crystal  space group  system  functional  remark  result
underdense amorphous InGaZnO4 of density 4.75 g/cm³  -  O atom (bonded to 2 Ga and 1 Zn; 3.70 Å from the defect) at an O vacancy holding one H (charge +1; as H on metal; the missing O was bonded to 3 In; nearest metals In at 1.9 Å, In at 2.1 Å, In at 2.1 Å, Zn at 3.2 Å and Zn at 3.4 Å)  LAK on r2SCAN geometries  such values missed their lab check; a learned potential made the glass  ¹⁷O quadrupole coupling constant (C_Q) 4.72 MHz
α-cristobalite SiO2(101) with 4.9 single silanols per nm²  -  etch step (*O)3SiF + SF4(g) → (*O)2SiF2 + *OSF3 (SF4 breaking the Si-O back bond), 1.63 nm² cell  r2SCAN+rVV10  -  Si-F distance at the transition state (a bond that the reaction forms) 1.62 Å; O-S distance at the transition state (a bond that the reaction forms) 1.96 Å; scissile F–S bond length in the transition structure 2.39 Å; scissile Si–O bond length in the transition structure 2.17 Å
substitutional Si on the S site in freestanding 1T-SnS2 monolayer  -  -  HSE06  the same atoms are lower as another defect; such sites, shapes and spins missed their lab check  N_↑ − N_↓ (q = 0) 0.0 μ_B; nearest-neighbour Si–S distance in charge state 0 2.15 Å; Bader charge on Si (q = 0) 0.81 e; N_↑ − N_↓ (q = -1) 1 μ_B; nearest-neighbour Si–Sn distance in charge state -1 2.59 Å; Bader charge on Si (q = -1) -0.01 e
the gas-phase dissociative ionization e⁻ + Co(acac) → Co + acac⁺ (rearranged) + 2 e⁻  -  acac: acetylacetonato  PBE0-D3(BJ)//ωB97X-D3(BJ)  not checked against measurements  thermochemical threshold at 0 K 12.03 eV
a-Si:H with 10 at.% H (H12Si108 model)  -  reaction Si-H + HF → Si-F + H2 of one molecule with one Si-H bond, at one representative 1.5 Å bond, attacked Si with bond lengths Si–H 1.50 Å and Si–Si 2.30, 2.30 and 2.36 Å, leaving H bonded to 1 Si  r2SCAN on r2SCAN+rVV10 geometries  not checked against measurements; a learned potential made the glass; some cells of the glass have a lower form  energy of the pre-reaction complex relative to the gas-phase molecule and the bare glass -0.27 eV
NiAl(110) with 1.1 Br per nm² on its terrace  -  etch step *AlBr + *Br → AlBr2(g) (the Al is an adatom, and takes Br from the terrace), in-plane supercell area: 0.92 nm2  RPBE//r2SCAN+rVV10  not checked against measurements; the open-shell product is less sure  ΔE_rxn including desorption of the products 1.90 eV; desorption energy (E_des) of the gas-phase product 2.22 eV
free-standing (100) slab of antipolar orthorhombic (Pbca) Hf0.5Zr0.5O2 with 6 cation layers  -  10.0 × 5.2 × 5.1 Å cell setting, Hf/Zr ordered in alternate layers, substitutional NH on 2 O site(s) per 27 Å² of each surface  r2SCAN on r2SCAN+rVV10 geometries  not checked against measurements  surface energy γ (mean of both faces, relative to the crystal and free NH3 and H2O at 0 K) 3.12 J m-2; excess energy over the bulk monoclinic (P21/c) polymorph and free NH3 and H2O molecules at 0 K 900.5 meV per cation; relative energy of the parent bulk polymorph, referenced to bulk monoclinic P21/c 40.9 meV per cation; ΔE per O → NH substitution vs. the bare slab (NH3 in, H2O out, negative if favorable) 0.936 eV
OSG (SiCOH) with two methyl groups per three Si atoms (modeled as Si27C18O45H54)  -  reaction Si-CH3 + CH3OH → Si-OCH3 + CH4 of one molecule with one Si-CH3 bond, at one 1.84 Å bond picked for a low transition state and for a low product, with the attacked Si bonded to 3 O and 1 C, and the leaving C to 3 H and 1 Si at angles of 109°, 112° and 112° to the bond, at the transition state  r2SCAN+rVV10  the glass is a bond-switching model  imaginary frequency (rest of the glass fixed) 1039 cm⁻¹; Si–C distance (attacked atom to leaving atom) 2.23 Å; distance between the attacked Si and the O of the molecule 1.79 Å; interatomic distance between the reacting molecule's O and the migrating H 1.11 Å; C(leaving)–H(transferred) distance 1.51 Å
SiHI2* → SiI2* + H* on Mo(111)  -  -  rev-vdW-DF2  this method missed its lab check; the path may rise further; only an estimate, as no saddle converged; further bonds break past the saddle  forward activation barrier from the adsorbed reactant 0.00 eV
In atom inserted into amorphous SiO2  -  Fermi level at the middle of the band gap  DD-PBE0 on r2SCAN geometries  not checked against measurements; a learned potential made the glass  thermodynamically stable charge state 1 e
gas-phase dissociative ionization e⁻ + ZrCpBr2 → ZrBr2⁺ + Cp + 2 e⁻  -  -  B2GP-PLYP-D3(BJ)//ωB97X-D3(BJ)  not checked against measurements  thermochemical threshold at 0 K 12.07 eV
gas-phase dissociative electron attachment e⁻ + SiEt → Si⁻ + C2H5  -  -  B2GP-PLYP-D3(BJ)//ωB97X-D3(BJ)  not checked against measurements  thermochemical threshold at 0 K 1.48 eV
gas-phase conversion of SiH2Cl2 to SiH3SiH2Cl via silylation by SiH4 with release of HCl  -  -  ωB97X-D3(BJ)  -  Si-Si distance (new bond in the first product) 2.33 Å; Si-Si Mayer bond order (new bond in the first product) 0.94; q_Hirshfeld(Si) at the reaction site in the first product 0.25 e; H-Cl bond length in the second product (bond formed by the reaction) 1.28 Å; MBO of the newly formed H–Cl bond in product 2 0.99
reaction C2H4* → 2 CH2* on Mo/N-terminated β-Mo2N(001)  -  -  r2SCAN+rVV10//rev-vdW-DF2  the same calculation in rev-vdW-DF2 missed its lab check  forward activation barrier from the adsorbed reactant 1.63 eV; transition-state energy relative to the gas-phase reactant -0.06 eV
wet-etch step in which H3PO4(aq) cleaves the Ga-O bond of Ga(OH)2(H2O)-OSn(OH)3 (a cluster standing in for IGZO, ITO or another oxide of In, Ga, Zn or Sn)  -  microsolvated by 3 extra waters, 1 mol/L etchant, metal binds the entering ligand first  ωB97M-V/SMD//B3LYP-D4  this method missed its lab check; includes the metal's uptake of water; the metal may hold too few waters; forms with a further bridge, which can be much lower, were left out  ΔG(separated reactants → reactant complex) at 25 °C -70.0 kJ/mol; free energy of TS1 (Ga–O formation with H transfer) relative to the isolated reactants at 25 °C -67.5 kJ/mol; ΔG of the intermediate vs. separated reactants (bond intact, new ligand other than H2O on the metal, 25 °C) -92.5 kJ/mol; ΔG of the product complex vs. separated reactants (25 °C) -67.1 kJ/mol
W-O bond breaking by OH⁻(aq) in WO3 modeled as a WO2(OH)-OWO2OH cluster  -  hydrolysis reaction, 2 additional explicit waters, etchant concentration 1 mol/L  ωB97M-V/SMD//B3LYP-D4  this method missed its lab check; includes the metal's uptake of water; the metal may hold too few waters; forms with a further bridge, which can be much lower, were left out  ΔG(separated reactants → reactant complex) at 25 °C -100.4 kJ/mol; Gibbs energy of the activated complex for tungsten–oxygen bond rupture minus that of the isolated reactants at 25 °C -87.8 kJ/mol; ΔG of the product complex vs. separated reactants (25 °C) -93.3 kJ/mol
monoclinic HfO2  P21/c  Al on Hf's site next to interstitial H, charge -1, spin 1/2, about C1 symmetry, nucleus: Hf with 7 O at 2.07 to 2.23 Å, 3.26 Å from the atom with the most spin  DD-PBE0 on HSE06 geometries  this charge is never the stable one  spin-up minus spin-down electron count in the atom's Voronoi cell 0.142 electrons
tetragonal rutile SnO2  -  zinc incorporated on the tin sublattice, lowest-energy configuration for each charge state  HSEsol  not checked against measurements  relaxation volume in charge state -1 with the Fermi level at the valence band maximum 2.4 Å^3; relaxation volume in charge state -1 with the Fermi level at the conduction band minimum -6.2 Å^3
reaction SiC* → C* + Si* on Si-terminated CoSi2(111)  -  -  optB88-vdW//rev-vdW-DF2  not checked against measurements; the surface itself rearranges  reaction energy E_rxn, non-interacting separate adsorbates 0.48 eV
amorphous mixed oxide of indium, gallium and zinc in the atomic proportions 1:2:1  -  In atom (bonded to 6 O at 2.10 to 2.29 Å), defect-free quenched configuration #3  HSE06 on r2SCAN geometries  such values missed their lab check, which had only other elements; a learned potential made the glass  nuclear quadrupole interaction constant C_Q(¹¹⁵In) 100 MHz
Al2Y  #227  chemical (antisite) disorder, LRO parameter 0.76, ordered = 1, random = 0  r2SCAN on PBEsol geometries  -  approximate percentage of the projected density of states at EF on Y atoms 82 %; approximate percentage of the projected density of states at EF on Al atoms 18 %
the reaction CH2C(O)CHCCHCH* → CH2C(O)CHCCHC* + H* on Rh(111)  -  -  rev-vdW-DF2  this method missed its lab check  forward activation barrier from the adsorbed reactant 0.53 eV
Mg  P63/mmc  slip by 1/3[2-1-10] on (0001)  LDA on r2SCAN geometries  not checked against measurements  γ_usf with in-plane atomic positions held fixed and relaxation along the plane normal 284 mJ/m²
β-Si3N4  #176  arsenic incorporated on the silicon sublattice, total magnetization (μB): 0 for q = +1, 1 for q = 0  HSE06  one charge is never the lowest (negative U)  mass-weighted displacement ΔQ between charge states +1 and 0 2.08 amu^½ Å; maximum displacement of any atom between the q = +1 and q = 0 geometries 0.23 Å